DFT results

At the GGA-PBEsol level, As substituting for Sb (5-fold site) in La2Pd4AgSb3 (C222) (1 in 9) shows an average DOS within approximately ±0.4 eV of the Fermi level of 0.442 states/eV per atom.

At the GGA-PBEsol level, Ni4AgCu4Sn3 (Cm) shows an average DOS within approximately ±0.4 eV of the Fermi level of 0.497 states/eV per atom.

According to HSE, tetragonal Pt4GeSi (P4/mmm) has an average DOS within approximately ±0.4 eV of the Fermi level of 0.219 states/eV per atom.

According to r²SCAN, neutral O(i) in tetragonal HfZrAg intermetallic (P4/nmm) (24-atom host supercell) has an average DOS within approximately ±0.4 eV of the Fermi level of 0.754 states/eV per atom.

According to AM05, tetragonal BaZnIn6 intermetallic (P4/mmm) has an average DOS within approximately ±0.4 eV of the Fermi level of 0.310 states/eV per atom.

At the GGA-PBEsol level, Pt(Ni) in tetragonal RuCoNi intermetallic (I4mm) (1-in-9 replacement) shows an average DOS within approximately ±0.4 eV of the Fermi level of 1.435 states/eV per atom, a spin polarisation of the electronic states near the Fermi level of -6.36 %, a net magnetic moment of the simulation cell (spin only) of 10.51 μ_B and a maximum atom-resolved spin moment of 0.960 μ_B.

According to HISS, Al(Ga) (8-fold site) in orthorhombic Y2Pt4NiGa3 intermetallic (C222) (1-in-9 replacement) has an average DOS within approximately ±0.4 eV of the Fermi level of 0.360 states/eV per atom.

According to HSE12, Ti(Hf) in cubic HfNiCuIn intermetallic (F-43m) (1-in-8 replacement) has an average DOS within approximately ±0.4 eV of the Fermi level of 0.235 states/eV per atom.

At the HSE level, Ga(Ge) in tetragonal ruthenium nickel germanide (RuNiGe4) (I4/mcm) (3.12% Ga doping) shows an average DOS within approximately ±0.4 eV of the Fermi level of 0.309 states/eV per atom.

According to GGA-PBEsol, a neutral Sc-on-In antisite (site 2 of 2) in Sc12TiIn3 (P4/mmm) (32-atom cell) has an average DOS within approximately ±0.4 eV of the Fermi level of 1.440 states/eV per atom.

At the GGA-PBEsol level, Pt(Pd) (10-fold site) in tetragonal scandium palladium phosphide (ScPd7P2) (I4/mmm) (1-in-35 replacement) shows an average DOS within approximately ±0.4 eV of the Fermi level of 0.360 states/eV per atom.

At the optPBE-vdW level, neutral C(i) in tetragonal lanthanum tin oxide (La3SnO2) (I4/mmm) (30-atom host supercell) shows an average DOS within approximately ±0.4 eV of the Fermi level of 0.370 states/eV per atom.

At the r²SCAN+SOC level, Pd5CuSn2 (Pbam) shows an average DOS within approximately ±0.4 eV of the Fermi level of 0.355 states/eV per atom.

At the r²SCAN level, Ba substituting for Sr (8-fold site) in Sr5In3 (Fmmm) (1 in 20) shows an average DOS within approximately ±0.4 eV of the Fermi level of 0.990 states/eV per atom.

At the r²SCAN-L level, Sb substituting for Al (site 1 of 3) in MoAl5 (P6322) (1 in 30) shows an average DOS within approximately ±0.4 eV of the Fermi level of 0.232 states/eV per atom.

At the LDA level, As(Ge) (site 1 of 3) in monoclinic Si8C5Ge3 (Cm) (1-in-6 replacement) shows an average DOS within approximately ±0.4 eV of the Fermi level of 0.136 states/eV per atom.

According to HSE, hexagonal ScZrNi4Al2 intermetallic (P-6m2) has an average DOS within approximately ±0.4 eV of the Fermi level of 0.496 states/eV per atom.

At the vdW-DF level, tetragonal lanthanum zinc cadmium arsenide (La4ZnCdAs8) (I-42m) shows an average DOS within approximately ±0.4 eV of the Fermi level of 0.262 states/eV per atom.

According to r²SCAN, tetragonal MgPt5Ga intermetallic (P4/mmm) has an average DOS within approximately ±0.4 eV of the Fermi level of 0.703 states/eV per atom.

At the LDA level, neutral Ti(Ta) in hexagonal titanium tantalum germanide (Ti2Ta3Ge3) (P63/mcm) (32-atom host supercell) (remark: doubtful: the cells may differ in a second way, such as a distortion that only some of them made, so their differences needn't come from the stated change) shows an average DOS within approximately ±0.4 eV of the Fermi level of 0.710 states/eV per atom.

At the HSE level, Pd4GeSe8 (R-3m) shows an average DOS within approximately ±0.4 eV of the Fermi level of 0.367 states/eV per atom.

At the r²SCAN level, orthorhombic Ta3W13 intermetallic (Amm2) shows an average DOS within approximately ±0.4 eV of the Fermi level of 0.365 states/eV per atom.

At the TM level, orthorhombic scandium platinum tin germanide (Sc8Pt6SnGe) (Fmm2) shows an average DOS within approximately ±0.4 eV of the Fermi level of 0.670 states/eV per atom and an E_mix (ref. Sc4Pt3Ge and Sc4Pt3Sn, both Pmm2) of 5.198 meV/atom.

At the rev-vdW-DF2 level, Mn(Mo) in beta-Mn-type Al2Mo3C (1-in-12 replacement) shows an average DOS within approximately ±0.4 eV of the Fermi level of 0.636 states/eV per atom, a spin polarisation of the electronic states near the Fermi level of 1.26 %, a net magnetic moment of the simulation cell (spin only) of 2.511 μ_B and a maximum atom-resolved spin moment of 2.188 μ_B.

At the r²SCAN+D3(BJ) level, neutral V(Ga) in tetragonal CaAu2GaAl intermetallic (P4/nmm) (30-atom host supercell) shows an average DOS within approximately ±0.4 eV of the Fermi level of 0.411 states/eV per atom.

According to r²SCAN, Ti(Sc) (site 2 of 3) in triclinic Sc5Ir3 intermetallic (P-1) (1-in-20 replacement) has an average DOS within approximately ±0.4 eV of the Fermi level of 0.708 states/eV per atom.

According to OFR2, Cu(Ni) in tetragonal Hf2Ni intermetallic (I4/mcm) (12.5% Cu doping) (remark: doubtful: the average over energy may be far from the value at the Fermi level itself, and can even change the other way) has an average DOS within approximately ±0.4 eV of the Fermi level of 1.125 states/eV per atom.

According to GGA-PBEsol, neutral V(Hf) (site 1 of 2) in hexagonal ZnHf4C2Sb (P-6m2) (32-atom host supercell) has an average DOS within approximately ±0.4 eV of the Fermi level of 0.478 states/eV per atom.

At the GGA-PBEsol level, neutral Ga(Pt) (site 1 of 3) in tetragonal Ca2MnPt4Ga3 intermetallic (P-4m2) (30-atom host supercell) shows an average DOS within approximately ±0.4 eV of the Fermi level of 0.501 states/eV per atom, a spin polarisation of the electronic states near the Fermi level of -12.62 %, a net magnetic moment of the simulation cell (spin only) of 12.06 μ_B and a maximum atom-resolved spin moment of 3.702 μ_B.

At the GGA-PBEsol level, hexagonal FeNi2 intermetallic (P-62m) shows an average DOS within approximately ±0.4 eV of the Fermi level of 1.010 states/eV per atom, a spin polarisation of the electronic states near the Fermi level of -37.84 % and a maximum atom-resolved spin moment of 2.652 μ_B.

According to HSE, S(As) (site 4 of 4) in monoclinic AlIn6P3As4 (Cm) (1-in-12 replacement) has an average DOS within approximately ±0.4 eV of the Fermi level of 0.318 states/eV per atom.

According to rVV10, Na(Pt) in 1T-PtSe2 (P-3m1) (1-in-18 replacement) has an average DOS within approximately ±0.4 eV of the Fermi level of 0.296 states/eV per atom.